According to SevenNet-0 (machine-learned potential), BaAuAl$_2$Ge in I4mm has a stiffness matrix element C44 of 17.67 GPa, a ν$_H$ of 0.362, a polycrystalline longitudinal sound velocity of 3.369 km/s, a transverse sound velocity v$_t$ of the polycrystalline aggregate of 1.568 km/s and a Debye temperature Θ$_D$ from the average sound velocity of 185.0 K.
According to PET-OMat-S (machine-learned potential), TaZrVN3 in P3 has a stiffness matrix element C44 of 129.4 GPa, a ν$_H$ of 0.272, a polycrystalline longitudinal sound velocity of 6.815 km/s, a transverse sound velocity v$_t$ of the polycrystalline aggregate of 3.813 km/s and a Debye temperature Θ$_D$ from the average sound velocity of 563.9 K.